HSE06 with spin-orbit coupling where it matters, over all directions predicts that Y₂O₂(O₂) in C2/m has a CBM effective mass of 1.14 m0.
HSE06 with spin-orbit coupling where it matters, over all directions predicts that CaAl2O4 in P21/m has a CBM effective mass of 0.78 m0.
r2SCAN+rVV10, without spin-orbit coupling, over all directions predicts that ordered Mg₀.₂₅Cd₀.₂₅Zn₀.₅S in I4̄2m has a CBM effective mass of 0.22 m0.
HSE06 with spin-orbit coupling where it matters, over all directions gives PbTi₃O₇ in P2₁/m a CBM effective mass of 3.15 m0.
HSE06 with spin-orbit coupling where it matters, over all directions predicts that ordered Mg₀.₂₅Zn₀.₇₅O in Pmn2₁ has a CBM effective mass of 0.30 m0.
r2SCAN, without spin-orbit coupling, over all directions predicts that smirnite (Bi₂O₂(TeO₃)) has a CBM effective mass of 0.86 m0.
r2SCAN+U+rVV10, without spin-orbit coupling, over all directions predicts that Gd2Mo3O12 in C2/c has a CBM effective mass of 2.83 m0.
HSE06 with spin-orbit coupling where it matters, over all directions predicts that monoclinic aluminum niobate has a CBM effective mass of 1.43 m0.
r2SCAN+rVV10 predicts that HgAs₂O₆ in P3̄1m has a CBM effective mass of 0.23 m0.
r2SCAN+rVV10, without spin-orbit coupling, over all directions predicts that InGaS3 in P61 has a CBM effective mass of 0.25 m0.
HSE06 with spin-orbit coupling where it matters, over all directions gives Ti₄Sb₂O₁₁ in C2/c a CBM effective mass of 1.55 m0.
HSE06 with spin-orbit coupling where it matters, over all directions gives Sn₃WO₆ in R3̄ (carriers: electrons) a CBM effective mass of 0.89 m0.
HSE06 with spin-orbit coupling where it matters, over all directions predicts that brownmillerite Sr₂ScGaO₅ has a CBM effective mass of 0.47 m0.
r2SCAN+rVV10, without spin-orbit coupling, over all directions predicts that Ta₃O₆N in Cm has a CBM effective mass of 0.89 m0.
r2SCAN+rVV10 predicts that Ba₂Bi₂O₅ in P2₁/c has a CBM effective mass of 0.59 m0.
r2SCAN+rVV10, without spin-orbit coupling, over all directions predicts that orthorhombic lanthanum indate in Pnma has a CBM effective mass of 0.48 m0.